1. amorphous HfO2 surface with an OH density of 6.7 nm⁻², reaction Hf(NMe2)4 → HfC8H24N4(H)* (in which the surface's O-H bond parts, with what it took from the surface in brackets; Hf(NMe2)4 = tetrakis(dimethylamido)hafnium) at a full inhibitor layer of 1-hexyne (bound by BuCCH + OH* → C6H9* + H2O; 5.0 per nm²), less one molecule per cell,, cell footprint 1.19 nm², gas pressure set to 10 Pa: transition-state theory on optB88-vdW//r²SCAN+rVV10 (remark: not checked against measurements; from a constrained structure, not a true saddle; one patch of a glass that a learned potential made; the product can fall back, so it assumes a further step that takes 1 s; the top may be a constrained point on the way into the layer; with estimated vibrations) log₁₀ of the net reaction rate per surface site (s⁻¹) at 150 °C, side reactions ignored -10.0, log₁₀ of the net reaction rate per surface site (s⁻¹) at 250 °C, side reactions ignored -12.1, log₁₀ of the net reaction rate per surface site (s⁻¹) at 350 °C, side reactions ignored -13.5